DFT results

At the MACE-MPA-0 (machine-learned potential) level, Li3PS4 (lithium tetrathiophosphate) in I-42m shows an elastic constant C44 of 19.89 GPa, a Poisson's ratio (Hill average) of 0.302, a longitudinal speed of sound in a polycrystal of 5.114 km/s, a transverse speed of sound in a polycrystal of 2.724 km/s and an elastic Debye temperature of 335.3 K.

At the DFT-LDA level, a neutral Mg vacancy in MgZn5O6 in P-4m2 (48-atom cell) shows a net spin moment of the cell of 1.944 μB and a largest spin moment on one atom of 0.398 μB.

At the GGA-PBEsol level, the (100) facet of Ti5IrGa2 in I4/mmm (9.0 Å film) shows a surface energy of 2.02 J/m2.

At the BEEF-vdW level, a neutral hydrogen interstitial (H_i) in La5Sb3Br in P63/mcm (36-atom cell, from the pure elements) (remark: doubtful: it includes the strain energy of another functional's geometry) shows a defect formation energy of -0.05 eV.

According to r²SCAN+rVV10, tin incorporated on the antimony sublattice (SnSb) (site 2 of 3) in In5As2Sb3 in Cm (1 in 9) has a substitution energy of 0.87 eV.

According to GGA-PBEsol, a (100) thin film of CrCo5 (about 7 Å thick ({110} on the underlying cubic axes), with Mn for the outermost Co) (remark: doubtful) has a density of states within about 0.2 eV of the Fermi level of 1.188 states/eV per atom, a spin polarisation near the Fermi level of -22.50 % and a largest spin moment on one atom of 3.165 μB.

At the PET-OMat-S (machine-learned potential) level, the (100) facet of Pd3Ni7 in C2/m (19.1 Å film) shows a surface energy of 1.95 J/m2.

At the HSE06 hybrid DFT level, TlSnGaF6 in P3 shows a computed widest gap near the Fermi level of 5.451 eV and a computed gap between filled and empty levels of 5.451 eV.

At the r²SCAN+SOC level, the (10-10) surface of Zr6CN2 in P-31m (4.9 Å film) shows a density of states within about 0.2 eV of the Fermi level of 0.820 states/eV per atom.

At the GGA-PBEsol level, AlGa3S6 in Cm shows an energy of formation of -0.76 eV/atom.

According to PET-OMat-S+D3(BJ) (machine-learned potential), Bi5SbS4Te5 in P3m1 has an energy of formation of -0.29 eV/atom.

According to GGA-PBEsol, the (100) facet of Pt4CuGa in C2/m (16.5 Å film) has a surface energy of 1.98 J/m2.